First-principles data

HSE06 hybrid DFT run on ZrHfO4 in P2_1, Mn on the Hf site (Mn_Hf), atomically ordered alloy (remark: this method missed its lab check) finished: lowest stable charge = -2 e
r²SCAN with HSE06 band edges run on Si2CN4 in Aea2, Ga on C's site (remark: a further charge may be stable; the carriers may be the host's own; a charge may not be stable; this method missed its lab check) finished: lowest stable charge = -3 e
DD-RSH-CAM run on AlGa7As8 in F-43m, Re on the Ga site (Re_Ga), atomically ordered alloy, substitution at the 4a Wyckoff site, 4 neighbouring As atoms, average site–As distance 2.46 Å (remark: a charge may not be stable) finished: lowest stable charge = -1 e
r²SCAN with HSE06 band edges run on ZrPbO3 in Pbam, Se on the O site (Se_O), 4f site, 2-fold Zr coordination, mean distance 2.05 Å (remark: a charge may not be stable; a lower state may be missing; a further charge may be stable) finished: lowest stable charge = -4 e
DD-RSH-CAM run on Ge4Se3S in P-1, Ru on the Ge site (Ru_Ge), ordered alloy, Wyckoff 2i, site coordination 1 S + 2 Se, d_avg = 2.53 Å (remark: a charge may not be stable) finished: lowest stable charge = -2 e
DD-RSH-CAM run on Al8SbAs7 in F-43m, Mg interstitial (Mg_i), atomically ordered alloy (remark: a lower state may be missing; the guest may have taken a host atom's site; this method missed its lab check) finished: lowest stable charge = 0.00 e
r²SCAN with HSE06 band edges run on MgZn7Se8 in F-43m, Si on Se's site, an ordered alloy, on the 16e site with 4 Zn neighbours at a mean 2.47 Å (remark: a further charge may be stable) finished: lowest stable charge = -2 e
r²SCAN with HSE06 band edges run on CuAu-I AlGaAs2, Ir on the Ga site (Ir_Ga), atomically ordered alloy finished: lowest stable charge = -1 e
r²SCAN with HSE06 band edges run on zeta-Nb2O5, F interstitial (F_i) (remark: a lower state may be missing; a further charge may be stable) finished: lowest stable charge = -1 e
DD-RSH-CAM run on Ge4SeS3 in P-1, Nb on the Ge site (Nb_Ge), atomically ordered alloy, substitution at the 2i Wyckoff site, 3 neighbouring S atoms, average site–S distance 2.44 Å finished: lowest stable charge = -1 e
HSE06 hybrid DFT run on Zn4SeS3 in P-43m, Si interstitial (Si_i), atomically ordered alloy (remark: a lower state may be missing; a charge may not be stable; the guest may have taken a host atom's site; this method missed its lab check) finished: lowest stable charge = -2 e
DD-RSH-CAM run on Al7BN8 in Cm, W on the B site (W_B), atomically ordered alloy (remark: the carriers may be the host's own; a charge may not be stable) finished: lowest stable charge = -3 e
r²SCAN+rVV10 with HSE06 band edges run on γ-InSe in R3m, Co interstitial (Co_i) (remark: a lower state may be missing) finished: lowest stable charge = 0.00 e
HSE06 hybrid DFT run on AlInP2 in P-4m2, H on the P site (H_P) (remark: a charge may not be stable) finished: lowest stable charge = -2 e